Computed values

RPBE gives a 3-atom Ir cluster on bare IrO2(110) (lowest form found, unreacted with the surface) (remark: the same calculation in r2SCAN+rVV10 missed its lab check; may include a change of the surface itself; the thin slab distorts) a binding energy per atom against isolated adatoms (positive if bound) of 1.14 eV and an energy to detach one atom as an isolated adatom of 1.48 eV.
HSE06+D3(BJ)//r2SCAN+rVV10 predicts that Ni cluster with 2 atoms on H-covered Si(111), at one H per top Si atom (minimum-energy geometry found, adsorbate–surface reaction allowed) (remark: the same calculation in r2SCAN+rVV10 missed its lab check; an atom lies within the surface; includes the cost of raising sunken adatoms to the surface; it reacts with the surface, and a lower structure may well be missing) has a binding energy per atom against isolated adatoms (positive if bound) of -0.28 eV.
HSE06+D3(BJ)//r2SCAN+rVV10 predicts that W_2/β-Si3N4(10-10), NH2 density 4.5 nm⁻², NH density 4.5 nm⁻² (best structure from the search, no reaction with the substrate) (remark: the same calculation in r2SCAN+rVV10 missed its lab check; may include a change of the surface itself; rests on an intact structure that is metastable against reacting with the surface) has a binding energy per atom against isolated adatoms (positive if bound) of 1.88 eV and an energy to detach one atom as an isolated adatom of 3.75 eV.
RPBE gives Mo 3-atom cluster on the bare (001) face of tetragonal W2N (β-Mo2N-type) (best structure from the search, no reaction with the substrate) (remark: the same calculation in r2SCAN+rVV10 missed its lab check; rests on an intact structure that is metastable against reacting with the surface; the surface is metastable, as it has a lower form) a binding energy per atom against isolated adatoms (positive if bound) of 0.46 eV, an energy to detach one atom as an isolated adatom of 0.93 eV, an energy per atom relative to the bulk metal of 1.37 eV and a binding energy per atom against free atoms (positive if bound) of 4.28 eV.
r2SCAN+rVV10 predicts that a 2-atom In cluster on bare TiN(111), ending in Ti (lowest form found, unreacted with the surface) (remark: this method missed its lab check; the program warned about an electronic state; the slab's magnetism may be an artefact) has a binding energy per atom against isolated adatoms (positive if bound) of 0.10 eV, an energy to detach one atom as an isolated adatom of 0.20 eV and a binding energy per atom against free atoms (positive if bound) of 3.37 eV.
r2SCAN+rVV10 predicts that Ni_3 cluster on α-cristobalite SiO2(101) with 4.9 single silanols per nm² (best structure from the search, no reaction with the substrate) (remark: this method missed its lab check; rests on an intact structure that is metastable against reacting with the surface; the flat form isn't level) has a binding energy per atom against isolated adatoms (positive if bound) of 0.97 eV, an energy per atom relative to the bulk metal of 2.70 eV and a binding energy per atom against free atoms (positive if bound) of 2.15 eV.
HSE06+D3(BJ)//r2SCAN+rVV10 predicts that a 6-atom Ag cluster on bare GaN(10-10) (lowest form found, unreacted with the surface) (remark: the same calculation in r2SCAN+rVV10 missed its lab check; a larger cell may hold a lower, longer shape) has a binding energy per atom against isolated adatoms (positive if bound) of 0.71 eV, a binding energy per atom against free atoms (positive if bound) of 2.23 eV and an energy to split into adsorbed clusters of 4 and 2 atoms of 0.55 eV.
rev-vdW-DF2 gives Pd3 cluster adsorbed on monolayer WSe2 (best structure from the search, no reaction with the substrate) (remark: the same calculation in r2SCAN+rVV10 missed its lab check) a binding energy per atom against isolated adatoms (positive if bound) of 0.23 eV, an energy to detach one atom as an isolated adatom of 0.55 eV, an energy per atom relative to the bulk metal of 1.83 eV and a binding energy per atom against free atoms (positive if bound) of 2.19 eV.
RPBE gives a 6-atom In cluster on Ru(0001), with a full layer of H in fcc hollows (lowest form found, unreacted with the surface) (remark: the same calculation in r2SCAN+rVV10 missed its lab check; a larger cell may hold a lower, longer shape) a binding energy per atom against isolated adatoms (positive if bound) of -0.09 eV, an energy to detach one atom as an isolated adatom of -0.22 eV, a binding energy per atom against free atoms (positive if bound) of 1.81 eV, an energy to split into adsorbed clusters of 4 and 2 atoms of -0.24 eV and an energy to split into adsorbed clusters of 3 and 3 atoms of -0.29 eV.
DFT (PBEsol) gives a 3-atom Co cluster on graphene (lowest form found, unreacted with the surface) (remark: the same calculation in r2SCAN+rVV10 missed its lab check) a binding energy per atom against isolated adatoms (positive if bound) of 1.14 eV, an energy to detach one atom as an isolated adatom of 2.13 eV, an energy per atom relative to the bulk metal of 2.91 eV and a binding energy per atom against free atoms (positive if bound) of 2.91 eV.
rev-vdW-DF2 predicts that a 3-atom Pt cluster on monolayer 1T-HfS2 (lowest form found, including any reaction with the surface) (remark: the same calculation in r2SCAN+rVV10 missed its lab check; it reacts with the surface, and a lower structure may well be missing) has a binding energy per atom against isolated adatoms (positive if bound) of 0.23 eV and an energy per atom relative to the bulk metal of 1.06 eV.
r2SCAN+rVV10 predicts that a 3-atom Co cluster on θ-TaN(0001) with a full layer of NH in the sites of the next N (best structure from the search, no reaction with the substrate) (remark: this method missed its lab check; the program warned about an electronic state; the slab's magnetism may be an artefact; an idealized termination) has a binding energy per atom against isolated adatoms (positive if bound) of 0.21 eV and a binding energy per atom against free atoms (positive if bound) of 3.17 eV.
DFT (PBEsol) predicts that Ag_5 cluster on hydroxylated α-Al2O3(0001) with 15.3 bridging OH groups per nm² (best structure from the search, no reaction with the substrate) (remark: the same calculation in r2SCAN+rVV10 missed its lab check) has a binding energy per atom against isolated adatoms (positive if bound) of 1.23 eV, an energy to detach one atom as an isolated adatom of 1.37 eV, an energy per atom relative to the bulk metal of 1.40 eV, a binding energy per atom against free atoms (positive if bound) of 1.69 eV and an energy to split into adsorbed clusters of 3 and 2 atoms of 1.39 eV.
HSE06+D3(BJ)//r2SCAN+rVV10 gives a supported Rh_2 cluster on 1L PtSe2 (1T polytype) (best structure from the search, no reaction with the substrate) (remark: the same calculation in r2SCAN+rVV10 missed its lab check; rests on an intact structure that is metastable against reacting with the surface) a binding energy per atom against isolated adatoms (positive if bound) of 0.24 eV, an energy to detach one atom as an isolated adatom of 0.49 eV and a binding energy per atom against free atoms (positive if bound) of 2.78 eV.
DFT (PBEsol) predicts that Pt_4 on clean AlN(10-10) (best structure from the search, no reaction with the substrate) (remark: the same calculation in r2SCAN+rVV10 missed its lab check; a larger cell may hold a lower, longer shape) has a binding energy per atom against isolated adatoms (positive if bound) of 0.78 eV, an energy to detach one atom as an isolated adatom of 1.41 eV, an energy per atom relative to the bulk metal of 1.17 eV and an energy to split into adsorbed clusters of 2 and 2 atoms of 2.02 eV.
r2SCAN+rVV10 gives cluster of 6 Pt atoms on Ag(111) (best structure from the search, no reaction with the substrate) (remark: this method missed its lab check) a binding energy per atom against isolated adatoms (positive if bound) of 0.99 eV, an energy per atom relative to the bulk metal of 1.07 eV, a binding energy per atom against free atoms (positive if bound) of 5.04 eV and an energy to split into adsorbed clusters of 3 and 3 atoms of 2.37 eV.
DFT (PBEsol) predicts that Ru4 cluster adsorbed on monolayer MoSe2 (best structure from the search, no reaction with the substrate) (remark: the same calculation in r2SCAN+rVV10 missed its lab check) has a binding energy per atom against isolated adatoms (positive if bound) of 1.37 eV, an energy to detach one atom as an isolated adatom of 2.46 eV, an energy per atom relative to the bulk metal of 3.06 eV and a binding energy per atom against free atoms (positive if bound) of 4.71 eV.
rev-vdW-DF2 predicts that a 3-atom Ta cluster on monolayer MoS2 (lowest form found, unreacted with the surface) (remark: the same calculation in r2SCAN+rVV10 missed its lab check; rests on an intact structure that is metastable against reacting with the surface) has a binding energy per atom against isolated adatoms (positive if bound) of 2.04 eV, an energy per atom relative to the bulk metal of 3.09 eV and a binding energy per atom against free atoms (positive if bound) of 5.17 eV.
DFT (PBEsol) predicts that a 2-atom copper nucleus on the clean monoclinic ZrO2(-111) surface (best structure from the search, no reaction with the substrate) (remark: the same calculation in r2SCAN+rVV10 missed its lab check) has a binding energy per atom against isolated adatoms (positive if bound) of 0.97 eV, an energy to detach one atom as an isolated adatom of 1.94 eV, an energy per atom relative to the bulk metal of 1.66 eV and a binding energy per atom against free atoms (positive if bound) of 2.41 eV.
r2SCAN+rVV10 predicts that Mo2 cluster adsorbed on monolayer MoTe2 (best structure from the search, no reaction with the substrate) (remark: this method missed its lab check; an atom lies within the surface; includes the cost of raising sunken adatoms to the surface; rests on an intact structure that is metastable against reacting with the surface) has a binding energy per atom against isolated adatoms (positive if bound) of -1.26 eV and an energy to detach one atom as an isolated adatom of -2.53 eV.
DFT (PBEsol) gives a 4-atom zinc nucleus on the clean monoclinic HfO2(-111) surface (best structure from the search, no reaction with the substrate) (remark: the same calculation in r2SCAN+rVV10 missed its lab check) a binding energy per atom against isolated adatoms (positive if bound) of 0.29 eV, an energy to detach one atom as an isolated adatom of 0.38 eV, an energy per atom relative to the bulk metal of 0.92 eV, a binding energy per atom against free atoms (positive if bound) of 0.67 eV and an energy to split into adsorbed clusters of 2 and 2 atoms of 0.78 eV.
DFT (PBEsol) predicts that Mn2 cluster adsorbed on monolayer WS2 (best structure from the search, no reaction with the substrate) (remark: the same calculation in r2SCAN+rVV10 missed its lab check; rests on an intact structure that is metastable against reacting with the surface; its magnetic state differs between methods) has a binding energy per atom against isolated adatoms (positive if bound) of 0.69 eV, an energy to detach one atom as an isolated adatom of 1.38 eV and a binding energy per atom against free atoms (positive if bound) of 1.71 eV.
r2SCAN+rVV10 gives cluster of 6 Ag atoms on Cu(100) (best structure from the search, no reaction with the substrate) (remark: this method missed its lab check; a larger cell may hold a lower, longer shape) a binding energy per atom against isolated adatoms (positive if bound) of 0.23 eV, an energy to detach one atom as an isolated adatom of 0.33 eV, an energy per atom relative to the bulk metal of 0.11 eV, a binding energy per atom against free atoms (positive if bound) of 3.07 eV, an energy to split into adsorbed clusters of 4 and 2 atoms of 0.34 eV and an energy to split into adsorbed clusters of 3 and 3 atoms of 0.37 eV.
DFT (PBEsol) predicts that cluster of 3 Sn atoms on W(110) (best structure from the search, no reaction with the substrate) (remark: the same calculation in r2SCAN+rVV10 missed its lab check) has a binding energy per atom against isolated adatoms (positive if bound) of 0.16 eV and an energy to detach one atom as an isolated adatom of 0.20 eV.
DFT (PBEsol) gives cluster of 5 Ag atoms on Al(111) (best structure from the search, no reaction with the substrate) (remark: the same calculation in r2SCAN+rVV10 missed its lab check) a binding energy per atom against isolated adatoms (positive if bound) of 0.33 eV, an energy to detach one atom as an isolated adatom of 0.51 eV, an energy per atom relative to the bulk metal of 0.25 eV, a binding energy per atom against free atoms (positive if bound) of 2.84 eV and an energy to split into adsorbed clusters of 3 and 2 atoms of 0.60 eV.
RPBE gives cluster of 3 Mo atoms on Ti(0001) (best structure from the search, no reaction with the substrate) (remark: the same calculation in r2SCAN+rVV10 missed its lab check; rests on an intact structure that is metastable against reacting with the surface; the slab's magnetism may be an artefact) a binding energy per atom against isolated adatoms (positive if bound) of 0.51 eV, an energy to detach one atom as an isolated adatom of 0.75 eV, an energy per atom relative to the bulk metal of 0.95 eV and a binding energy per atom against free atoms (positive if bound) of 4.70 eV.